Simulation summary

Compound & Case & Theory & Remark & Result \\
\hline
ethylbenzene/Ru(10$\bar{1}$5) adlayer system & 1.35 nm² cell, PhEt: ethylbenzene & r2SCAN+rVV10//rev-vdW-DF2 & not checked against measurements; a forced packing, past saturation & mean energy of adsorption per adsorbed species at 4.4 nm⁻² (more negative = stronger binding, zero = unbound) -0.58 eV \\
NH$_{3}$/Rh(111) & lateral cell area: 1.01 nm² & optB88-vdW//rev-vdW-DF2 & - & mean energy of adsorption per adsorbed species at 7.0 nm⁻² (more negative = stronger binding, zero = unbound) -0.60 eV \\